| Formula | Space group | Theory | Elastic modulus c$_{44}$ [GPa] | Elastic modulus c$_{55}$ [GPa] | Elastic modulus c$_{66}$ [GPa] | Elastic modulus c$_{15}$ [GPa] | Elastic modulus c$_{25}$ [GPa] | Elastic modulus c$_{35}$ [GPa] |
|---|---|---|---|---|---|---|---|---|
| Y2Sc | C2/m | r2SCAN meta-GGA | 30.0 | 28.6 | 29.2 | -3.6 | 8.9 | 1.1 |